Simulation summary

| compound | symmetry | case | method | remark | result |
|---|---|---|---|---|---|
| orthorhombic Ca2SSe2Sn | Imm2 | - | r2SCAN+D3(BJ)-ATM | doubtful: it includes the strain energy of another functional's geometry | Ca2SnS3–Ca2SnSe3 mixing energy (Immm endmembers as reference) 7.609 meV/atom |
| tetragonal AgCu6Ir | P4/mmm | - | r²SCAN | - | electrical resistivity at 300 K 7.3 micro-ohm cm |
| tetragonal Al2As2InP | I-4m2 | - | MGGAC | - | electron effective mass m* 0.34 mₑ |
| cubic HfIr2Mg | Fm-3m | - | r²SCAN | without LO-TO splitting | highest Γ-point phonon frequency 311 cm-1 |
| trigonal Al2C3Ta | P-3m1 | +1% (10-10) biaxial strain | GGA-PBEsol | - | calculated Eg 0.00 eV |
| tetragonal CaCu2GeSi | I4mm | - | MACE-MPA-0 (machine-learned potential) | - | formation energy -0.40 eV atom⁻¹ |
| cubic CuRh2V | Fm-3m | - | PET-MAD-S 1.6 (machine-learned potential) | - | volume 13.1 A^3/atom |
| Mg2SiTeSe3 | Cm | - | r²SCAN | - | mean high-frequency relative permittivity 4.877; n_avg (long-wavelength limit, mean over directions) 2.208 |
| rhombohedral I2RbTl | R3m | - | r²SCAN | without LO-TO splitting | highest Γ-point phonon frequency 80 cm-1 |
| rhombohedral AlSSbZn | R3m | - | HSE | - | calculated lowest direct band-gap energy E_dir 0.648 eV |
| HfCuZn2 | F-43m | - | PET-OMat-S (machine-learned potential) | - | isotropic aggregate VP 4.018 km/s; transverse elastic wave velocity in the polycrystal 1.922 km/s; Debye temperature ΘD from the average sound velocity 259.0 K |
| tetragonal CaCu2GeTe4 | I-42m | - | HSE | without LO-TO splitting | highest Γ-point phonon frequency 236 cm-1 |
| AgCu7 | Fm-3m | - | PBEsol+SOC | - | density of states within about 0.2 eV of the Fermi energy 0.317 states/eV per atom |
| cubic AuCuMgSc | F-43m | fixed MgScIrCu cell | r²SCAN | - | density of states within about 0.2 eV of the Fermi energy 0.485 states/eV per atom; Fermi-surface average of vF 6.604 10⁵ m/s; directionally averaged bare plasma frequency 6.063 eV; ⟨ρλ⟩ (orientational average) 9.440 10⁻¹⁶ Ω m² |
| orthorhombic Ge2MnRuY | F222 | - | PET-OMat-S (machine-learned potential) | - | volume 17.5 A^3/atom |
| tetragonal AuSnSrZn2 | I4mm | - | HSE | without LO-TO splitting | highest Γ-point phonon frequency 165 cm-1 |